Simulation summary

Al7BN8 (Cm), sodium incorporated on the aluminum sublattice (NaAl), ordered-alloy cell, site 4b, N coordination number 4, mean interatomic distance to these N atoms 1.90 Å / r²SCAN (remark: this charge state isn't settled) / distance between Na and its nearest neighbor N in the +2 charge state 2.14 Å / displacement of Na from the lattice site in charge state +2 0.96 Å / distance between Na and its nearest neighbor N in the +1 charge state 2.11 Å / displacement of Na from the lattice site in charge state +1 0.81 Å / distance between Na and its nearest neighbor N in the -1 charge state 2.15 Å / displacement of Na from the lattice site in charge state -1 0.10 Å